First-principles data

Q: What does scalar-relativistic r2SCAN give for an isolated pair of neutral Fe and Cs atoms (lowest electronic state found, relative to the separate atoms) (remark: not checked against measurements)?
A: The interaction energy (0.7 Å apart) is 668.8 eV, the interaction energy (0.8 Å apart) is 411.4 eV, the interaction energy (0.9 Å apart) is 252.5 eV, the interaction energy (1 Å apart) is 155.4 eV, the interaction energy (1.1 Å apart) is 98.27 eV and the interaction energy (1.2 Å apart) is 64.26 eV.

Q: What does scalar-relativistic CCSD(T) give for an isolated pair of neutral As and Tc atoms (lowest electronic state found, relative to the separate atoms) (remark: not checked against measurements; less sure, as one determinant describes the pair poorly)?
A: The interaction energy (1.2 Å apart) is 65.54 eV.